TASK run on Sn on Ga's site near the interface of amorphous Al2O3 on β-Ga2O3(-201), 0.5 Å into the β-Ga2O3 from interface 1 (remark: one site in one model; the same calculation in HSE06 missed its lab check) finished: charge transition level (CTL) +1/-1 with the β-Ga2O3 VBM set to zero = 4.12 eV